Calculated properties

GAM gives Sb2Ga2O4SeS (I4mm) a ΔE_f of -0.98 eV per atom.